Computed values

formula & space group & system & functional & remark & result \\
\hline
transfer of one hydrogen atom from adsorbed MoO2(NH)Cl to the Mo/N-terminated β-Mo2N(001) surface to leave adsorbed MoO2NCl & - & - & rev-vdW-DF2 & - & d_TS(N-H), breaking bond 1.45 Å; ν‡ (magnitude of the imaginary frequency, fixed slab) 1376 cm^-1; net Bader charge of the adsorbate at the transition state -1.96 e; E_ZPE(TS) − E_ZPE(IS) -0.18 eV \\
amorphous 1:3:2 indium-gallium-zinc oxide & - & O atom (bonded to 2 In and 1 Ga; 3.43 Å from the defect) at an O vacancy holding two H (charge +2; as one H on metal and a hydroxyl; the missing O was bonded to 2 Ga and 1 Zn; nearest metals Ga at 1.7 Å, Zn at 1.9 Å, Ga at 2.5 Å, Ga at 3.1 Å and In at 3.5 Å) & r2SCAN meta-GGA & such values missed their lab check; a learned potential made the glass & C_Q(¹⁷O) 5.40 MHz; EFG asymmetry parameter η 0.25 \\
dissociation of adsorbed SiHCl3 into adsorbed SiCl3 and H on Ni/Si-terminated NiSi(111) at a preadsorbed Si coverage of 2.6 nm⁻² & - & in-plane cell area 1.16 nm² & harmonic transition-state theory on r2SCAN+rVV10//rev-vdW-DF2 & the same calculation in rev-vdW-DF2 missed its lab check on clean surfaces' barriers; may be too fast, as any rise to the separated fragments isn't counted & log10(k_f/s⁻¹) at 200 °C 7.2; log10(k_f/s⁻¹) at 300 °C 8.0; log10(k_f/s⁻¹) at 400 °C 8.6; common logarithm of the reaction probability per molecule striking the surface from the gas at 300 °C -4.7 \\
HfO2 & Pca2_1 & Si_Hf–H_i complex, charge +1, C1 symmetry, atom: the defect's Si, with 6 O and 1 H as neighbours & r2SCAN meta-GGA & - & maximum eigenvalue of the atom's 3×3 on-site Hessian block (all other atoms frozen) 27.2 eV/Å²; second-largest eigenvalue of the single-atom Hessian (all other atoms frozen) 22.4 eV/Å²; on-site IFC (softest axis, other atoms fixed) 19.3 eV/Å² \\
bare TiN(100) surface & - & ordered monolayer of the phosphonic acid C11H25O3P (R-PO(OH)2 → RPO3H* + ½ H2, R = undecyl), packing density 3.2 molecules/nm², 2 per supercell & optB88-vdW on rev-vdW-DF2 geometries & not checked against measurements & reaction energy per molecule relative to the uncoated surface and gas-phase molecules (negative = favorable) -4.38 eV \\
bare Ta(110) & - & ordered monolayer of the thiol C12H26S (R-SH → RS* + ½ H2, R = dodecyl), 3.72 molecules per nm², 2 per cell & rev-vdW-DF2 & this kind of calculation missed its lab check; such changes were mostly too negative & work function difference (coated minus uncoated) -2.11 eV \\
hydroxylated monoclinic ZrO2(-111), with 4.5 bridging OH per nm² & - & surface Zr atom (bonded to 6 O, and to S of the adsorbate; 1.7 Å below the adsorbate-free surface's top heavy atom; one of 2 alike) beside the adsorbed product of the step OH* + EtSH → SEt* + H2O, coverage 0.75 per nm² & HSE06 ΔSCF on r2SCAN+rVV10 geometries & its lab check passed, but had no case like this; the product may have lower forms; less sure for a transition metal in a compound & Zr 3d5/2 binding energy shift relative to the substrate peak -0.11 eV \\
(100) crystal plane of beta-phase ZrF4, as a surface & - & ligand transfer F* + AlCl3 → Cl* + AlFCl2, which hands Cl to a top Zr atom (originally bonded to 6 F), surface area of 1.54 nm² per cell & RPBE//r2SCAN+rVV10 & r2SCAN+rVV10 missed its lab check on barriers; a higher saddle may lie on the way; a lower path may exist & activation barrier relative to the adsorbed state 0.09 eV; E_TS − E_separated reactants 0.14 eV; activation energy of the reverse reaction, measured from the adsorbed products 0.10 eV; overall barrier including desorption (largest rise from any state to a later one) 0.17 eV \\
alpha-quartz SiO2 & - & Ag_i defect, charge 0, spin 1/2, about C2 symmetry, nucleus: Si with 4 O at 1.63 to 1.71 Å and 1 Ag at 2.46 Å, 2.46 Å from the atom with the most spin & PBEsol on HSE06 geometries & this charge is never the stable one; the isotropic part lacks core polarization & isotropic hyperfine constant a(²⁹Si) -166 MHz; ²⁹Si dipolar hyperfine coupling T (A∥ = a_iso + 2T) -11.5 MHz \\
dissociation of adsorbed CH2F2 into adsorbed CHF2 and H on Rh(111) & - & - & harmonic transition-state theory on rev-vdW-DF2 & this method missed its lab check on barriers & log10(k_f/s⁻¹) at 200 °C 6.3; log10(k_f/s⁻¹) at 300 °C 7.3; log10(k_f/s⁻¹) at 400 °C 8.0; log10 of the reverse reaction rate per site in s⁻¹ at unit coverages and 300 °C 5.1; common logarithm of the reaction probability per molecule striking the surface from the gas at 300 °C -5.8 \\
orthorhombic HfO2 (Pbcn, nonpolar) doped with 6.25 cation% Ta and 3.12 anion% N & - & cell and ions relaxed to zero stress, single Hf30Ta2O62N2 SQS cell & r2SCAN+rVV10 & - & V per cation 36.31 Å³ \\
gaseous CaF & - & name: calcium monofluoride & ωB97M-V//ωB97X-D3(BJ) & not checked against measurements & vertical ionization potential 5.78 eV; adiabatic ionization energy (AIE) 5.73 eV; vertical electron affinity (VEA) 0.96 eV; adiabatic EA 0.99 eV; anion vertical electron detachment energy (VEDE) 1.01 eV \\
gas-phase dissociative electron attachment e⁻ + Ga(NMe2)3 → Ga(NMe2)2 + NMe2⁻ & - & - & r2SCAN-D4//ωB97X-D3(BJ) & not checked against measurements & thermochemical threshold at 0 K 2.44 eV \\
clean Ge(100) surface in the p(2×2) buckled-dimer reconstruction & - & etch step CH3F(g) → CH3 (on 1 Ge) + F (on 1 Ge) (CH3F breaking its C-F bond), surface area of 1.28 nm² per cell & HSE06-D3(BJ)//r2SCAN+rVV10 & not checked against measurements & activation barrier relative to the adsorbed state 0.68 eV; E_TS − E_separated reactants 0.33 eV; reverse barrier 2.47 eV; effective activation energy E_a,eff (largest uphill climb from any state to a later one) 0.68 eV \\
neutral Ni atom interacting with a neutral Mo atom in vacuum & - & lowest-lying state found, classical elastic scattering, repulsive part of the interaction, Ni initially at rest, vs. Mo lab kinetic energy & scalar-relativistic r2SCAN & not checked against measurements & nuclear stopping cross section per target atom at a projectile energy of 263 eV 460 eV Å²; nuclear stopping cross section per target atom at a projectile energy of 790 eV 887 eV Å²; nuclear stopping cross section per target atom at a projectile energy of 2635 eV 1700 eV Å²; nuclear stopping cross section per target atom at a projectile energy of 7904 eV 2740 eV Å² \\
CaNiGe2 & Cmcm & r2SCAN structure, axes c < a < b & r2SCAN + SOC + Boltzmann transport with a constant mean free path & not checked against measurements & three-axis-averaged transverse orbital Δρ/ρ(0) at Bℓ = 100 T nm (ℓ the mean free path) 2.0 %; three-axis-averaged transverse orbital Δρ/ρ(0) at Bℓ = 1000 T nm (ℓ the mean free path) 44 %; three-axis-averaged longitudinal orbital magnetoresistance at Bλ = 100 T·nm 0.88 %; three-axis-averaged longitudinal orbital magnetoresistance at Bλ = 1000 T·nm 14 % \\